Calculated properties

| compound | space group | case | method | remark | result | lab value |
|---|---|---|---|---|---|---|
| SrTiNi2Sb2 | R3m | (11-20) surface, 6.5 Å film | LDA | - | electron affinity 3.57 eV | - |
| Sn2Te3Se | Cm | - | HSE06 | - | computed band gap 0.00 eV | - |
| orthorhombic niobium molybdenum nitride (NbMoN<sub>2</sub>) | Pmm2, orthorhombic | - | PBE | - | density of states within about 0.4 eV of the Fermi level 0.386 states/eV per atom | - |
| rock-salt TaC | - | point defect W<sub>Ta</sub>, substituted fraction x = 1/16 | WC | - | density of states within about 0.4 eV of the Fermi level 0.318 states/eV per atom | - |
| tetragonal SnSi<sub>2</sub>Ge<sub>3</sub> | I-4m2, tetragonal | point defect In<sub>Sn</sub>, substituted fraction x = 1/5 | PBEsol | doubtful: it includes the strain energy of another functional's geometry | substitution energy 0.46 eV | - |
| orthorhombic intermetallic Fe<sub>2</sub>PtNi | Cmmm, orthorhombic | point defect V<sub>Ni</sub><sup>×</sup>, supercell of 32 atoms | r2SCAN | - | mean outward shift of the defect site's first shell of neighbours 0.015 Å; largest shift of a host atom 0.096 Å | - |
| wurtzite AlAs | P6<sub>3</sub>mc, hexagonal | - | PBEsol | doubtful: it includes the strain energy of another functional's geometry | formation energy -0.43 eV per atom | AlAs (F-43m): formation enthalpy -27.8 kcal/mol (298 K) |
| tetragonal iron ruthenium zinc germanide (Fe<sub>3</sub>RuZn<sub>2</sub>Ge<sub>2</sub>) | I4mm, tetragonal | - | PBEsol | - | magnetic moment 0.35 μB per atom | - |
| Sc5N4P | I4/m | - | PBEsol | doubtful: it includes the strain energy of another functional's geometry | formation energy -1.77 eV per atom | - |
| vacancy-ordered double perovskite SnCs<sub>2</sub>I<sub>6</sub> | - | point defect Sn<sub>I</sub><sup>×</sup>, vs. pure elements, 36 atoms/cell | r2SCAN | - | formation energy 1.20 eV | - |
| trigonal MoWSTe<sub>3</sub> | P3m1, trigonal | point defect As<sub>S</sub>, substituted fraction x = 1/4 | rev-vdW-DF2 | - | computed gap between filled and empty levels 0.000 eV | - |
| tetragonal titanium niobium carbide (TiNbC<sub>2</sub>) | P4/mmm, tetragonal | (110) facet, 6.6 Å thick layer | WC | - | density of states within about 0.2 eV of the Fermi level 0.259 states/eV per atom | - |
| α-VSO<sub>5</sub> | P4/n, tetragonal | - | PBEsol | - | largest spin moment on one atom 0.667 μB | - |
| monoclinic Zr<sub>2</sub>SiGeO<sub>8</sub> | C2, monoclinic | point defect V<sub>O</sub><sup>×</sup> (next to 1 Si), vs. pure elements, 24 atoms/cell | SevenNet-0+D3(BJ) (machine-learned potential) | - | formation energy 6.35 eV | - |
| rhombohedral intermetallic NiAl | R-3m, rhombohedral | (10-10) facet, 6.2 Å thick layer | PBE | - | density of states within about 0.2 eV of the Fermi level 0.623 states/eV per atom | - |
| orthorhombic CrCTe | Pmn2<sub>1</sub>, orthorhombic | (100) facet, 8.5 Å thick layer | PBE | - | computed band gap 0.00 eV | - |
| monoclinic Al<sub>2</sub>GaBAs<sub>4</sub> | Pm, monoclinic | point defect Si<sub>B</sub>, substituted fraction x = 1/4 | PBEsol | doubtful | net spin moment of the cell 0.272 μB; largest spin moment on one atom 0.029 μB | - |
| monoclinic ordered Cd<sub>0.5</sub>Hg<sub>0.5</sub>Br<sub>2</sub> | C2/m, monoclinic | - | PBE+D3(BJ) | - | electron effective mass 0.29 electron masses | - |
| tetragonal bismuth selenide (Bi<sub>2</sub>Se) | I4<sub>1</sub>/amd, tetragonal | - | r2SCAN | - | density of states within about 0.4 eV of the Fermi level 0.279 states/eV per atom | - |
| tetragonal intermetallic Nb<sub>3</sub>Ga<sub>2</sub> | P4/mbm, tetragonal | point defect Hf<sub>Nb</sub> (4-fold site), substituted fraction x = 1/18 | r2SCAN | - | lattice constant a 6.924 Å; lattice constant c 3.506 Å; mean distance from the doped site to its 4 nearest neighbours 2.745 Å; change in volume per atom 0.629 % | - |
| hexagonal indium aluminum oxide (InAlO<sub>3</sub>) | P6<sub>3</sub>/mmc, hexagonal | (10-10) facet, 11.3 Å thick layer | SevenNet-0 (machine-learned potential) | - | surface energy 0.83 J/m² | - |
| Sc | - | (111) film, about 8 Å thick | LDA | - | work function 3.63 eV | - |
| orthorhombic intermetallic Co<sub>2</sub>PdNi | Pmmm, orthorhombic | (110) facet, 8.3 Å thick layer | PBEsol | - | mean distance to the nearest neighbour 2.409 Å; distance between the film's outermost nuclei 6.408 Å; shortest distance between two atoms 2.307 Å | - |
| LiGeTaO5 | C2/c | In substituting for Ge, 1 in 4 | rSCAN | - | net spin moment of the cell 1 μB; largest spin moment on one atom 0.159 μB | - |
| tetragonal tungsten aluminum silicide (W<sub>2</sub>AlSi<sub>3</sub>) | P4mm, tetragonal | point defect Sn<sub>Si</sub> (next to 4 Al, 1 Si and 5 W), substituted fraction x = 1/12 | PBE | - | lattice constant a 3.258 Å; lattice constant c 8.190 Å; mean distance from the doped site to its 10 nearest neighbours 2.773 Å; change in volume per atom 2.647 % | - |
| TaWO4 | Cmmm | (100) surface, 14.0 Å film | PBE | - | density of states within about 0.2 eV of the Fermi level 0.464 states/eV per atom | - |
| trigonal cesium tin lead bromide (Cs<sub>3</sub>SnPb<sub>2</sub>Br<sub>9</sub>) | P-3m1, trigonal | - | HSE06 | doubtful: it includes the strain energy of another functional's geometry | energy of mixing from CsPbBr3 and CsSnBr3 in the Pm-3m structure 0.201 meV/atom | - |
| ordered GeS0.25Te0.25Se0.5 | Pm | - | GW (G0W0 from PBE) | - | computed band gap 1.05 eV | - |
| orthorhombic LuLaO<sub>3</sub> | - | (100) facet, 9.0 Å thick layer | PBE | - | surface energy 1.02 J/m² | - |
| orthorhombic gallium aluminum phosphide (Ga<sub>2</sub>AlP<sub>3</sub>) | Imm2, orthorhombic | (010) facet, 17.5 Å thick layer | LDA | doubtful: it includes the strain energy of another functional's geometry | surface energy 0.96 J/m² | - |
| hexagonal La<sub>2</sub>O<sub>3</sub> | P-3m1, trigonal | point defect F<sub>O</sub> (6-fold site), biaxial ε<sub>∥</sub> = -1% on (0001), 16.7% F | MS2 | - | computed widest gap near the Fermi level 4.011 eV; computed gap between filled and empty levels 0.000 eV | undoped La2O3 (hexagonal, P-3m1): band gap 5.8 eV |
| tetragonal SiV<sub>2</sub>MoO<sub>10</sub> | P-4, tetragonal | - | PET-MAD-S 1.6+D3(BJ) (machine-learned potential) | - | volume 12.1 Å³ per atom | - |